Simulation summary

[transition-state theory on optB88-vdW//r²SCAN+rVV10 (no better than guessing on published processes)] uncovered NiAl(110) compared with amorphous HfO2 having an OH density of 6.7 nm⁻², initial uptake of tetrakis(dimethylamido)hafnium with no inhibitor, partial pressure of the precursor: 10 Pa (remark: r2SCAN+rVV10 missed its lab check on sticking probabilities; first steps on ideal surfaces, not a film's selectivity; one patch of a glass that a learned potential made; this approach missed its lab check on selectivity; uptake on NiAl(110) may be too high): orders of magnitude in uptake-rate ratio, NiAl(110) over HfO2, at 150 °C = 0.0, orders of magnitude in uptake-rate ratio, NiAl(110) over HfO2, at 250 °C = 0.0, orders of magnitude in uptake-rate ratio, NiAl(110) over HfO2, at 350 °C = -0.5